Simulation summary

Hf3SSeTe4 [P3m1], neutral V(Te) defect (site 3 of 4), pure-element reservoirs, 36-atom supercell
functional: rVV10
E_form: 3.08 eV

NiAs-type ScTe, Mo(Sc) defect, sublattice concentration 1/24
functional: PBEsol
substitutional energy: 3.36 eV

YScInN3 [C2], Cd substituting for In (site 1 of 2), 1 in 6
functional: r2SCAN
unit-cell parameter a: 5.740 Å
unit cell dimension b: 10.00 Å
cell length c: 5.737 Å
avg. dopant–NN distance (6 neighbors): 2.452 Å
ΔV/V (per-atom volumes): 0.371 %

Cd3S2Te2Zn(11-20) surface [P3m1], 8.5 Å thick film
functional: PBEsol+D3(BJ)
theoretical bandgap energy: 1.60 eV

AlGa3Li8Rh4 [P-43m]
functional: AM05
electronic DOS in a window of about ±0.4 eV centered on the Fermi energy: 0.319 states/eV per atom

Sb4SiS8 [F-43m]
functional: MACE-MPA-0 (machine-learned potential)
E_form: -0.30 eV per atom

Co4CuNi8(100) surface [C2/m], 3.9 Å thick film
functional: PBEsol
magnetic moment: 1.03 μB per atom

Al3GaSe4TeS [Pm]
functional: evGW0@PBEsol
theoretical bandgap energy: 3.23 eV